| Formula | Space group | Case | Method | Remark | Result |
|---|---|---|---|---|---|
| Zr4CdSnC2 | P-6m2 | Pb substituting for Sn, 1 in 4 | GGA-PBEsol | - | electronic DOS in a window of about ±0.4 eV centered on the Fermi energy 0.474 states/eV per atom |
| Sn | P63/mmc | Sb_Sn (site 1 of 2), 12.5% Sb substitution | SCAN | - | electronic DOS in a window of about ±0.4 eV centered on the Fermi energy 0.333 states/eV per atom |
| Pt2Mo-type VNi2 | Immm | neutral vanadium antisite on the Ni site, 27-site supercell | GGA-PBEsol | - | electronic DOS in a window of about ±0.4 eV centered on the Fermi energy 0.946 states/eV per atom |
| SnGe | P3m1 | Ti_Sn (site 2 of 3), site fraction 1/12 | r2SCAN meta-GGA | - | electronic DOS in a window of about ±0.4 eV centered on the Fermi energy 0.166 states/eV per atom |
| TaVC | P-3m1 | Zr_V, site fraction 1/8 | LAK | - | electronic DOS in a window of about ±0.4 eV centered on the Fermi energy 0.391 states/eV per atom |
| HfTiBN | R3m | - | AM05 | - | electronic DOS in a window of about ±0.4 eV centered on the Fermi energy 0.241 states/eV per atom |
| Co5O8 | F-43m | Cu_Co (4-fold site), site fraction 1/10 | r2SCAN meta-GGA | doubtful | electronic DOS in a window of about ±0.4 eV centered on the Fermi energy 0.595 states/eV per atom; near-E_F spin polarization -74.06 % |
| TiMoSSe3 | P3m1 | P substituting for Se (site 1 of 3), 1 in 12 | PBE+D3(BJ) | - | electronic DOS in a window of about ±0.4 eV centered on the Fermi energy 0.298 states/eV per atom |